{"formula": "hexagonal close-packed titanium", "case": "substitutional platinum atom (Pt_Ti), 1 in 36", "xc": "DFT (r2SCAN)", "cell length a [Å]": 2.923, "c [Å]": 4.644, "⟨d⟩ from the doped site to its 12 NNs [Å]": 2.879, "relative change in volume per atom [%]": -0.757}
{"formula": "triclinic Sb4O7", "sg": "P-1", "xc": "MACE-MPA-0+D3(BJ) (machine-learned potential)", "V/N [Å3/atom]": 15}
{"formula": "monoclinic Tc2P3", "sg": "C2/m", "case": "(100) surface plane, 20.4 Å film", "xc": "rVV10", "theoretical band-gap energy [eV]": 0.0}
{"formula": "rhombohedral BaRhPd2Ga4", "sg": "R-3m", "case": "(11-20) surface plane, 10.6 Å film", "xc": "GAM", "work function [eV]": 3.6}
{"formula": "trigonal TaNbC", "sg": "P3m1", "xc": "SevenNet-0 (machine-learned potential)", "heat of formation [eV/atom]": -0.6}
{"formula": "monoclinic ScCu2O4", "sg": "C2/c", "case": "yttrium-on-scandium substitution (Y_Sc), 1 in 4", "xc": "DFT (r2SCAN)", "cell length a [Å]": 7.607, "lattice parameter b [Å]": 9.415, "c [Å]": 5.446, "⟨d⟩ from the doped site to its 8 NNs [Å]": 2.357, "relative change in volume per atom [%]": 2.639}
{"formula": "WMoSSe3", "case": "neutral Se vacancy (site 1 of 3) in a sheet, 36-atom cell, from the pure elements", "xc": "DFT (r2SCAN)", "formation enthalpy [eV]": 2.7}
{"formula": "orthorhombic ordered Sc0.2In0.6Ga0.2N", "sg": "Imm2", "xc": "r2SCANh", "theoretical widest band gap in the vicinity of the Fermi level [eV]": 1.294, "theoretical HOMO-LUMO energy gap ΔE_HL [eV]": 1.294}
{"formula": "SiGe", "sg": "P1", "case": "Bi substituting for Si (site 6 of 7), 1 in 14", "xc": "DFT (r2SCAN)", "cell length a [Å]": 3.972, "lattice parameter b [Å]": 6.849, "c [Å]": 11.87, "⟨d⟩ from the doped site to its 4 NNs [Å]": 2.690, "relative change in volume per atom [%]": 2.799}
{"formula": "Ti2Al3", "sg": "P4/m", "case": "Ge substituting for Al (next to 6 Al and 6 Ti), 1 in 24", "xc": "mBEEF", "DOS within ~0.4 eV of E_F [states/eV per atom]": 0.548}
{"formula": "tetragonal CoPt", "sg": "P4/nmm", "case": "(110) surface plane, 7.6 Å film", "xc": "HSE12s", "work function [eV]": 4.7}
{"formula": "tetragonal BaPt4Si4", "sg": "I4/m", "case": "(100) surface plane, 16.9 Å film", "xc": "optPBE-vdW", "remark": "doubtful: it includes the strain energy of another functional's geometry", "surface energy per unit area [J/m^2]": 1.2}
{"formula": "τ-manganese aluminum", "case": "iron-on-aluminum substitution (Fe_Al), 1 in 16", "xc": "DFT (r2SCAN)", "cell length a [Å]": 2.725, "c [Å]": 3.600, "⟨d⟩ from the doped site to its 12 NNs [Å]": 2.639, "relative change in volume per atom [%]": -0.277}
{"formula": "monoclinic La2HFCl4", "sg": "C2/m", "xc": "PBEsol+D3(BJ)", "theoretical band-gap energy [eV]": 3.9}
{"formula": "triclinic InAl5P2As4", "sg": "P1", "case": "neutral vacancy on the arsenic sublattice (V_As) (site 3 of 4), 24-atom cell", "xc": "DFT (r2SCAN)", "mean outward displacement of first-shell atoms from the defect site [Å]": -0.107, "maximum displacement of a host atom from its unrelaxed position [Å]": 0.773}
{"formula": "tetragonal Co4Ga3Ge", "sg": "P4/mmm", "case": "(110) surface plane, 4.0 Å film", "xc": "hybrid DFT (HSE06)", "remark": "doubtful", "work function [eV]": 4.3}
{"formula": "orthorhombic Ca2CoCu2O5", "sg": "Cmmm", "xc": "DFT (r2SCAN)", "remark": "doubtful: the cell and its end members may not have kept one structure", "enthalpy of mixing ΔH_mix from the Cmmm end members Ca2Cu3O5 and Ca2Co3O5 [meV/atom]": -3.510}
{"formula": "rhombohedral Ag6Cu", "sg": "R-3m", "case": "(11-20) surface plane, 4.3 Å film", "xc": "hybrid DFT (HSE06)", "theoretical band-gap energy [eV]": 0.0}
{"formula": "HfAgCuIn", "sg": "F-43m", "case": "(110) surface, 13.8 Å film", "xc": "DFT (r2SCAN)", "remark": "doubtful: the cells may differ in a second way, such as a distortion that only some of them made, so their differences needn't come from the stated change", "work function [eV]": 4.3}
{"formula": "orthorhombic Ti3VN2", "sg": "Imma", "xc": "DFT (r2SCAN)", "V/N [Å3/atom]": 12}
{"formula": "tetragonal MnFeS2", "sg": "P-4m2", "case": "ultrathin sheet, 4 layers", "xc": "HSEsol", "remark": "doubtful", "work function [eV]": 5.8}
{"formula": "Sc3PtC", "sg": "Imma", "case": "neutral Pt-on-Sc antisite (15-fold site), 30-atom cell, from the pure elements", "xc": "MACE-MPA-0 (machine-learned potential)", "formation enthalpy [eV]": 0.3}
{"formula": "ScHfAg", "sg": "Pnma", "case": "(001) surface, 6.0 Å film", "xc": "HSE03", "DOS within ~0.2 eV of E_F [states/eV per atom]": 1.490}
{"formula": "monoclinic Sn3Ge4S3Te4", "sg": "Cm", "xc": "PET-OMAD-S (machine-learned potential)", "heat of formation [eV/atom]": -0.2}
{"formula": "rhombohedral NbV2B6", "sg": "R-3m", "xc": "DFT (PBEsol)", "heat of formation [eV/atom]": -0.8}
{"formula": "MgCoZn12", "sg": "C2/m", "case": "neutral Co-on-Zn antisite (site 2 of 4), 28-atom cell, from the pure elements", "xc": "DFT (r2SCAN)", "formation enthalpy [eV]": 0.0}
{"formula": "rhombohedral Zn7S6Te", "sg": "R3m", "xc": "hybrid DFT (HSE06)", "theoretical widest band gap in the vicinity of the Fermi level [eV]": 1.114, "theoretical HOMO-LUMO energy gap ΔE_HL [eV]": 1.114}
{"formula": "orthorhombic MnFe5Co2", "sg": "Cmm2", "case": "(010) surface plane, 5.9 Å film", "xc": "DFT (r2SCAN)", "remark": "doubtful: the cell isn't fully relaxed", "total magnetic moment per atom [μB/atom]": 2.4}
{"formula": "monoclinic RbHgBr3", "sg": "C2/m", "case": "(110) surface plane, 8.3 Å film", "xc": "rSCAN", "conduction band minimum below the vacuum level [eV]": 3.9}
{"formula": "monoclinic ScIn2Ga4AlAs8", "sg": "Pm", "xc": "mTASK", "directionally averaged hole effective mass (harmonic mean) [mₑ]": 0.263}
{"formula": "cubic TaIrZn2", "sg": "F-43m", "case": "(110) surface plane, 13.1 Å film", "xc": "DFT (r2SCAN)", "remark": "doubtful: the cells may differ in a second way, such as a distortion that only some of them made, so their differences needn't come from the stated change", "work function [eV]": 4.8}
{"formula": "Zr2PdAl3", "sg": "R-3m", "case": "Y substituting for Zr, 1 in 8", "xc": "hybrid DFT (HSE06)", "DOS within ~0.4 eV of E_F [states/eV per atom]": 0.627}